amorphous SiO2 with 4.1 OH per nm², reaction O-H* + Ru(tmm)(CO)3 → O-Ru(CO)3(tmm·H)* (Ru(tmm)(CO)3 = tricarbonyl(trimethylenemethane)ruthenium) at a full inhibitor layer of (3-aminopropyl)triethoxysilane (bound by APTES + H* → SiC7H18NO2* + C2H6O; 1.4 per nm²), 1.45 nm² cell, gas at 10 Pa; transition-state theory on HSE06-D3(BJ)//r²SCAN+rVV10 (remark: not checked against measurements; an unconfirmed saddle; one patch of a glass that a learned potential made; the product can fall back, so it assumes a further step that takes 1 s; the slab has a lower form; with estimated vibrations); log10 of the site-normalised net rate (s⁻¹) at 150 °C, parallel reactions not considered: -19.8; log10 of the site-normalised net rate (s⁻¹) at 250 °C, parallel reactions not considered: -18.7; log10 of the site-normalised net rate (s⁻¹) at 350 °C, parallel reactions not considered: -18.0